Simulation summary

formula & system & theory & remark & result \\
\hline
Pca2₁ Hf$_{0.5}$Zr$_{0.5}$O$_{2}$ with 3.12% Ba on cation sites, compensated by vacancies on 1.56% of O sites & (111) film, in-plane biaxial strain +2%, a single quasi-random Zr$_{16}$Hf$_{15}$BaO$_{63}$ configuration & r2SCAN+rVV10 & not checked against measurements & theoretical band gap (counting any defect levels) 4.28 eV \\
interstitial N at the coincidence interface of tetragonal MoSi2(110) with Ti(0001) & one solute atom per 0.71 nm², matched at 4:9 surface cells, rotated by 0.1°, Ti strained by 2.8% and 2.5% & r²SCAN & this method missed its lab check; an idealized interface, with no sites tried inside the Ti; the conductor would break within itself first & Rice-Wang change in the work of separation per solute atom (negative if embrittling) (solute on the Ti fracture surface) -0.59 eV; change in the work of separation per area (solute on the Ti fracture surface) -0.13 J/m² \\
InGaZnO$_{4}$ in the amorphous phase & In atom (bonded to 6 O; 3.93 Å from the defect) at interstitial H (charge -1; as H on metal; nearest metals Ga at 1.8 Å, In at 2.0 Å, Ga at 2.9 Å, In at 2.9 Å and In at 3.0 Å) & r²SCAN & not checked against measurements; a learned potential made the glass; usually not the lowest form at this charge; without the cell's charged background, about 0.2 eV higher per unit of positive charge; with the core hole its sign may differ & initial-state In 1s binding-energy shift (relative to its element's mean in the defect-free film) -0.35 eV; initial-state In 1s binding-energy shift (relative to the same atom without the defect) -0.19 eV \\
Fd-3m germanium host with arsenic impurities at 3.12% occupancy of the Ge site (1.4×10²¹ cm⁻³) & periodically repeated neutral dopants, lattice constants fixed at the undoped r2SCAN values, no SOC, L-point conduction band edge & r²SCAN & the same calculation in HSE06 missed its lab check; the sampled k-points may miss some valleys & optical effective mass of the electrons 0.204 m_e; unscreened plasma energy 3.04 eV \\
the gas-phase dissociative ionization e⁻ + CuCp(CNMe) → Cu(CNMe) + Cp⁺ + 2 e⁻ & CNMe: methyl isocyanide & ωB97M-V//ωB97X-D3(BJ) & not checked against measurements & thermochemical threshold energy at 0 K 12.05 eV \\
dissociative ionization of gas-phase TaF$_{4}$(NCO) by electron impact to give TaF$_{3}$(NCO)⁺ + F + 2e⁻ & - & ωB97M-V//ωB97X-D3(BJ) & not checked against measurements & thermochemical threshold energy at 0 K 13.10 eV \\
c-In$_{2}$O$_{3}$ & O-site F complexed with interstitial F, net charge 0 e & r²SCAN & such values missed their lab check & initial-state O 1s binding-energy shift from the perfect crystal (one atom 3.3 Å from the defect's centre) -0.33 eV; initial-state O 1s binding-energy shift from the perfect crystal (one atom 3.4 Å from the defect's centre) -0.04 eV; initial-state O 1s binding-energy shift from the perfect crystal (one atom 3.5 Å from the defect's centre) 0.13 eV; initial-state O 1s binding-energy shift from the perfect crystal (one atom 3.9 Å from the defect's centre) -0.05 eV; initial-state O 1s binding-energy shift from the perfect crystal (one atom 4.0 Å from the defect's centre) 0.00 eV; initial-state O 1s binding-energy shift from the perfect crystal (one atom 5.1 Å from the defect's centre) 0.19 eV \\
amorphous In-Ga-Zn oxide (In:Ga:Zn = 1:3:6) & nearest metal to an H on metal at an O vacancy holding one H (charge +1) & LAK ΔSCF on r2SCAN geometries & not checked against measurements; a learned potential made the glass; some sites include a lasting rearrangement of the glass & scatter (1σ) of the core-level Ga 2p binding-energy shift (over 8 sites where that is Ga) 0.28 eV \\
P42/nmc-phase ZrO$_{2}$ with 6.25% Gd and 3.12% Si cation substitution, compensated by vacancies on 1.56% of the O sites & relaxed lattice parameters and positions (zero stress), one Zr$_{29}$Gd$_{2}$SiO$_{63}$ SQS, no configurational averaging & r2SCAN+rVV10 & not checked against measurements & mean optical permittivity 4.99 \\
clean Ir(111) surface & surface Ir atom (bonded to 9 Ir, and to C and Mg of the adsorbate; 0.1 Å above the adsorbate-free surface's top heavy atom) beside intact adsorbed MgCp2, at a coverage of 0.98/nm² & PBEsol ΔSCF on r2SCAN+rVV10 geometries & its lab check passed, but had no case like this; partly dissociated, with a bond stretched by over 18% & core-level Ir 4f7/2 binding energy (from the Fermi level, calibrated to one measured line) 60.54 eV; core-level Ir 4f7/2 binding-energy shift (relative to the substrate's own line) -0.27 eV \\
extra H atom on the surface of free-standing pentagonal monolayer PdSe$_{2}$ & - & HSE & such values missed their lab check & transition level above valence band (+1/0) 0.76 eV; transition level below conduction band (+1/0) 1.45 eV; transition level relative to the vacuum level (+1/0) -5.21 eV; transition level above valence band (0/-1) 1.42 eV; transition level below conduction band (0/-1) 0.79 eV; transition level relative to the vacuum level (0/-1) -4.55 eV \\
[TaOF$_{3}$(OH)(H$_{2}$O)]− in water & distorted octahedron, spin multiplicity 1 & B3LYP-D4/C-PCM with no outer waters & - & highest harmonic wavenumber 3827 cm-1 \\